Simulation summary

1. ZrTaN3 (#62): HSE magnetization M 0.0 μB/atom
2. Ga2S3 (gallium(III) sulfide) (#109): r²SCAN magnetization M 0.0 μB/atom
3. La8Ti8WTcSb6O48 (#149): r²SCAN (remark: the magnetic order is undecided) magnetization M 0.0 μB/atom
4. IrGe4As3 (P1): r2SCAN+rVV10 magnetization M 0.0 μB/atom
5. La6GeTe7 (#4): r2SCAN+rVV10 magnetization M 0.0 μB/atom
6. AcAl4 (#139): GGA-PBEsol magnetization M 0.0 μB/atom
7. MnFe3Co4 (#166): r²SCAN magnetization M 2.4 μB/atom
8. K5Li3Ba4Mg4H24 (#160): r²SCAN magnetization M 0.0 μB/atom